Calculated properties

crystal, case, method, remark, ΔΔE_ads vs. clean surface (positive = weaker binding) [eV]
HCOOH* on PhEt-covered Ru(10-15) (1.8 PhEt nm⁻²), "1.69 nm² cell, PhEt: ethylbenzene", rev-vdW-DF2, this method missed its lab check on clean surfaces; an adsorbed state may be short-lived; the clean surface's cell may differ in width, 0.07